First-principles data

r²SCAN gives Cu5GePd4 (space group P-1, #2) a H adsorption energy (r2SCAN) of -0.50 eV, a S adsorption energy (r2SCAN) of -1.652 eV and a r²SCAN adsorption energy difference ΔE_H* − ΔE_S* of 1.15 eV.
r²SCAN predicts that the (010) face of CoFe2 (space group Cmcm, #63) has a H adsorption energy (r2SCAN) of -0.69 eV, a S adsorption energy (r2SCAN) of -2.41 eV and a r²SCAN adsorption energy difference ΔE_H* − ΔE_S* of 1.71 eV.
r²SCAN predicts that the (10-12) surface of YHf2N3 (space group P-3m1) (slab: large) has a H adsorption energy (r2SCAN) of -0.665 eV.
r²SCAN predicts that the (110) surface of tetragonal WSi2 (space group I4/mmm) (slab: large) has a H adsorption energy (r2SCAN) of -0.40 eV, a *CO adsorption energy ΔE from r2SCAN of -2.20 eV and a difference in adsorption energy (H minus CO) at the r2SCAN level of 1.80 eV.
r²SCAN gives the (001) face of Ba3O8Ti3 (space group Cmcm, #63) (slab: large) a H adsorption energy (r2SCAN) of -0.64 eV, a N adsorption energy (r2SCAN) of -0.85 eV and a r²SCAN adsorption energy difference ΔE_H* − ΔE_N* of 0.21 eV.
r²SCAN predicts that the (111) surface of Mo4Co2C (space group Fd-3m) has a H adsorption energy (r2SCAN) of -0.84 eV.
r²SCAN predicts that the (110) face of Au3Mg2 (space group I4/mmm, #139) has a H adsorption energy (r2SCAN) of 0.01 eV, a Cl adsorption energy (r2SCAN) of -1.76 eV and a r²SCAN adsorption energy difference ΔE_H* − ΔE_Cl* of 1.77 eV.
r²SCAN gives the (111) face of CNb3Ni3 (space group Fd-3m, #227) a H adsorption energy (r2SCAN) of -0.96 eV.